DFT results

At the DFT-PBEsol level, a neutral Al antisite on the In site (site 1 of 3) in Al3 As2 In3 Sb4 (P3m1) (relative to the pure elements, supercell of 48 atoms) shows a defect formation energy of -0.15 eV.

According to SevenNet-0 (machine-learned potential), a neutral N vacancy (next to 2 Nb and 3 Ta) in N3 Nb1 Ta2 (P3) (relative to the pure elements, supercell of 36 atoms) has a defect formation energy of 2.09 eV.

At the PET-OMat-S (machine-learned potential) level, a neutral C vacancy in C1 Si5 (I4̄m2) (supercell of 54 atoms, under silicon-rich conditions) shows a defect formation energy of 2.03 eV.

According to DFT-PBE, a neutral In vacancy in wurtzite InP (supercell of 36 atoms, under indium-rich conditions) (remark: doubtful) has a defect formation energy of 4.11 eV.

At the PW91 level, a neutral Si vacancy (site 1 of 2) in Na2 Se5 Si2 (Cmcm) (relative to the pure elements, supercell of 36 atoms) (remark: doubtful: it includes the strain energy of another functional's geometry) shows a defect formation energy of 2.80 eV.

According to DFT (LDA), a neutral Sb antisite on the As site in As1 Ga2 Sb1 (P4̄m2) (relative to the pure elements, supercell of 32 atoms) has a defect formation energy of 0.35 eV.

At the DFT-PBE level, a neutral Al-on-Ga antisite (site 2 of 2) in InGa2Al3N6 (Cm) (36-atom cell, from the pure elements) shows a defect formation energy of -1.89 eV.

According to DFT-PBE, a neutral O vacancy (site 2 of 4) in TiO₂(B) (C2/m) (supercell of 36 atoms, under oxygen-rich conditions) has a defect formation energy of 4.90 eV.